First-principles data

Within OFR2, the neutral Heᵢ defect in AlB2-type B₂Yb (54-atom simulation cell, B-rich chemical potentials) (remark: doubtful: it includes the strain energy of another functional's geometry) is found to have an E_form of 2.10 eV. monoclinic Ir₃Ni₇ in C2/m was studied in SevenNet-l3i5 (machine-learned potential), where its arithmetic mean of the Voigt and Reuss shear moduli equals 97.15 GPa, its Hill-averaged Young's modulus equals 258.6 GPa, its ν (Hill average) equals 0.331, its speed of sound (longitudinal, polycrystalline) equals 5.280 km s⁻¹, its aggregate shear-wave velocity VS equals 2.654 km s⁻¹ and its Debye temperature ΘD from the average sound velocity equals 388.3 K. Within HSE, the (1 1 0) tetragonal Au₃Cu₂Ge surface in P4/mmm (6.6 Å thick film) is found to have a N(E) within ~0.2 eV of EF of 0.346 states/eV per atom. Pb substituting for Si in alpha-quartz SiO2 in P3221 (1 in 9) was studied in LDA (remark: doubtful: it includes the strain energy of another functional's geometry), where its energy of substitution equals 7.35 eV.